First-principles data

A neutral molybdenum vacancy in MoW7 (space group C2/m, No. 12) (32-atom simulation cell, Mo-rich chemical potentials) was studied in DFT-PBEsol, where its ΔEf equals 3.39 eV.
Within r2SCAN+rVV10, indium-site tin (site 2 of 4) in GaIn4ScN6 (space group P3m1, No. 156) (1/12 substitution) is found to have a computed largest energy gap near the Fermi level of 0.498 eV and a computed energy of the lowest unoccupied state relative to the highest occupied state of 0.000 eV.
Within DFT-PBE, germanium-site gallium (site 2 of 2) in CGe2Si5 (space group R3m, No. 160) (1/8 substitution) is found to have a cell parameter a of 3.732 Å, a c-axis length of 37.24 Å, a ⟨dNN⟩ (dopant site, 4-fold coordination) of 2.384 Å and a change in average atomic volume of -0.121 %.
Sc substituting for Nb (site 2 of 2) in ZrNb3C4 (space group R-3m) (1 in 12) was studied in WC (remark: doubtful: it includes the strain energy of another functional's geometry), where its energy of substitution equals -0.77 eV.